DFT results

transition-state theory on r²SCAN+rVV10 gives the reaction Si-CH3 + HCl → Si-Cl + CH4 of one molecule with one Si-CH3 bond in hydrogenated amorphous silicon carbonitride (a-SiCN:H, 39 at.% H, Si36N22C28H54 cell) (at one 1.87 Å Si–C linkage selected for a low-energy saddle point, target Si bonded to 1 N and 3 C, leaving C to 3 H and 1 Si, with Si–C–X angles of 111°, 111° and 112°) (remark: not checked against measurements; the glass is a bond-switching model; the highest of 2 saddles; a higher saddle may lie on the way; no tunnelling or back reaction) a lg A at 25 °C (prefactor A in s⁻¹, incl. ZPVE contribution) of 12.9, a log10 of the rate constant in s⁻¹ from the pre-reaction complex at 400 °C of 5.9, a log10 of the rate in s⁻¹, normalized per bond, at the equilibrium gas loading for 1 bar and 400 °C of 1.5, a lg A at 400 °C (prefactor A in s⁻¹, incl. ZPVE contribution) of 12.2, a log10 of the rate constant in s⁻¹ from the pre-reaction complex at 900 °C of 8.4 and a log10 of the rate in s⁻¹, normalized per bond, at the equilibrium gas loading for 1 bar and 900 °C of 3.4.
one-shot HSE06 on r²SCAN+rVV10 orbitals and geometries predicts that a vacuum-separated HfO2 (101) slab containing 8 cation layers and constructed from the monoclinic structure (space group P21/c) (H2O coverage of 2 per 41 Å² on each side) (remark: not checked against measurements) has an energy measured from the monoclinic (P21/c) bulk and a reservoir of free H2O at 0 K of 101.3 meV per cation.
a mean-field microkinetic model on RPBE//rev-vdW-DF2 (worse than guessing on published processes) gives the Ru(CH2CHCHCH2)(CO)3/O3 thermal ALD process for Ru on Ru(0001) (doses: 10 Pa for 2 s then 100 Pa for 10 s, with 5 s purges) (remark: this model missed its lab check; the precursor already loosens a ligand as it lands; the model has no sink for the precursor's carbon, so any that stays limits growth) an onset temperature of the ALD window in a scan from 50 to 400 °C of 200 °C.
PBEsol ΔSCF on r²SCAN+rVV10 geometries gives an N atom (bonded to 2 H and C, and to Si of the surface) of intact adsorbed BuNH2 on dried amorphous SiO2, with strained, exposed Si and 1.4 free OH per nm² (coverage 0.69 per nm²) (remark: its lab check passed, but had no case like this; one small patch, and a learned potential made the glass; the surface is metastable, as it has a lower form) a BE(N 1s) relative to E_vac of the surface prior to adsorption (single-line experimental calibration) of 407.44 eV.
ωB97M-V/SMD//B3LYP-D4 predicts that the third transition state in the aqueous cleavage of the In-O bond of In(OH)2(H2O)-OZn(OH)(H2O)2 (a cluster model of an oxide of In, Ga, Zn or Sn, such as IGZO or ITO) by HF2⁻ (3 further explicit waters, etchant at 1 mol/L, a path on which the metal first binds the new group; at this point: 2 H transfers) has an In(central)–O(leaving) Wiberg index of 0.27, an IAO charge on the central In atom of 1.57 e and an IAO partial charge of the leaving oxygen atom of -0.91 e.
PBEsol on HSE06 geometries gives Si on Ga's site next to Zn on Ga's site in InGaZnO4 (P2/m) (Ga and Zn ordered in rows, charge +1, spin 1/2, about C1 symmetry, nucleus: Zn with 5 O at 1.95 to 2.17 Å, part of the defect, 2.15 Å from the atom with the most spin) (remark: the sign means little, as η is near 1) a quadrupole coupling constant of ⁶⁷Zn of 13.4 MHz.
r²SCAN+rVV10//rev-vdW-DF2 gives the reaction MoO2(NH2)Br* + H* → MoO2(NH2)* + HBr* on Mo/N-terminated β-Mo2N(001) (remark: this method puts whole depositions too far uphill) a ΔE_rxn (species adsorbed separately) of 2.65 eV.
r²SCAN+rVV10 gives a substrate-free film with 2 layers of cations cut parallel to (-201) from a theta-phase Al2O3 crystal (C2/m) (indices based on a 11.8 × 2.9 × 5.6 Å unit cell, bare surfaces) (remark: this method missed its lab check; the film left that phase as it relaxed, and what it became depends on the search) a cation interlayer relaxation Δd_1,2 vs. bulk (counted from the higher-E_vac surface) of -17.3 %.
r2SCAN meta-GGA predicts that an O atom (bonded to 2 In and 1 Ga; 2.62 Å from the defect) at an O vacancy holding one H (charge -1; as H on metal; the missing O was bonded to 1 In, 2 Ga and 1 Zn; nearest metals Ga at 1.8 Å, In at 2.0 Å, In at 2.2 Å, Zn at 2.5 Å and In at 3.2 Å) in amorphous multicomponent oxide with In, Ga and Zn cations in a mole ratio of 1:2:1 (remark: such values missed their lab check; a learned potential made the glass; the structure isn't a minimum in HSE06; metals trap two of the electrons, and in HSE06 such forms are almost never as stable as charge +1) has a ¹⁷O quadrupole coupling constant (C_Q) of 4.67 MHz and an asymmetry parameter η of the electric field gradient tensor of 0.12.
r²SCAN+rVV10 predicts that S_i (within the layer) in free-standing monolayer WSSe (Janus 2H) (remark: the same atoms are lower as another defect; not checked against measurements) has a formation energy of the neutral defect relative to α-S of 5.37 eV.
optB88-vdW//rev-vdW-DF2 predicts that the surface reaction SiF2I2* → SiFI2* + F* on the Si-terminated PtSi(011) surface (axes b < a < c) (remark: the same calculation in rev-vdW-DF2 missed its lab check; a lower path, on which other bonds change too, may exist; further bonds break past the saddle) has an activation energy from the adsorbed reactant of 0.68 eV and an ETS − E(gas-phase reactant) of 0.07 eV.
RPBE + transition-state theory with r²SCAN vibrations predicts that Si on Rh's site paired with one Rh vacancy in RhSi (P213) (remark: the same calculation in r2SCAN missed its lab check on diffusion in compounds; a lower path may exist) has a log10 of the defect diffusion coefficient in cm²/s at 300 °C of -22.8.